DFT results

formula; symmetry; case; method; remark; result
Ag12PbMg5Ge6Se24; P1; -; HSEsol; -; calculated bandgap 1.38 eV
CaTa2O6; P-31m; interstitial He; r2SCAN meta-GGA; -; "E_bind (single He interstitial) -0.75 eV; excess volume of the cell with one added He atom over the pristine cell 2.2 Å3"
K2BeSiS4; Fddd; -; r2SCAN meta-GGA; -; bulk modulus B 21 GPa
LiCdBi; F-43m; -; r2SCAN+rVV10; -; formation energy -0.33 eV/atom
ZrTaRu2; Fm-3m; (211) slab; r2SCAN meta-GGA; -; work function Φ 3.82 eV
CaNdNiTaO6; Pc; -; r2SCAN+U, with HSE06's ε∞; -; maximum zone-center phonon frequency with LO-TO splitting 778 1/cm
MnAl2B; Cmcm; (010) surface, slab: large; r2SCAN meta-GGA; -; "r²SCAN adsorption energy of H -0.06 eV; r²SCAN adsorption energy of N -1.79 eV; difference in adsorption energies (H minus N) at the r²SCAN level 1.73 eV"
Hf2ZrN4; I-42d; (100) slab; r2SCAN meta-GGA; may be polar; E_surf 2.04 J/m2
Ta2CH; P3m1; -; r2SCAN meta-GGA; -; net spin moment 0.00 μB/atom
GaSn2Sb; I-42d; -; r2SCAN+rVV10; -; formation energy -0.02 eV/atom
Sr3CdSn12O16; P3; -; HSE06 hybrid DFT; -; formation energy -1.53 eV/atom
B2F4 (diboron tetrafluoride); P21/c; -; r2SCAN+rVV10; -; net spin moment 0.00 μB/atom